First-principles data

We ran r2SCAN on Mg2Hf5O12 (P1) and found that its net magnetization is 0.00 μB per atom.

When nitrate of soda (NaNO3) (P-1) is calculated with r2SCAN, the theoretical density is 2.22 g/cm³ and the cohesive energy (E_coh) is 3.85 eV atom⁻¹. As measured, NaNO3 (R-3c) has a cohesive energy of 1795.4 kJ/mol (enthalpy of atomisation at 298 K). As measured, NaNO3 (soda-niter, R-3c) has a density of 2.261 g/cm³.

When BaMgTi2O6 (R3) is calculated with r2SCAN, the theoretical density is 4.90 g/cm³, the ΔE vs. competing phases is 131 meV per atom and the cohesive energy (E_coh) is 6.21 eV atom⁻¹.

We ran HSE06 on rhombohedral BiAlO3 and found that its calculated band-gap energy is 4.06 eV.

When Lu2Mn6O9 (Cmcm) is calculated with r²SCAN+U, the net magnetization is 0.59 μB per atom.

We ran spin-polarised G₀W₀@HSE06 (with PBE+U's spin-orbit coupling added) on silver chromium diselenide (AgCrSe2) (R3m) and found that its conduction-band-edge exchange splitting ΔEex (G₀W₀/HSE06 + SOC) is 0.00 eV, its QP band gap Eg (G0W0/HSE06, with SOC) is 1.46 eV and its offset of the lowest unoccupied d level above the conduction band edge from HSE06-based G₀W₀ including spin-orbit coupling is 0.00 eV.

When LaY4N5 (C2/m) is calculated with r2SCAN, the calculated Eg (direct) is 0.78 eV.

We ran PBE on Eu2AlTaO6 (I4/m) and found that its largest local moment is 6.67 μ_B, its saturation magnetization is 1.36 T and its energy of the lowest non-ferromagnetic order relative to the ferromagnetic state is 1 meV per magnetic atom.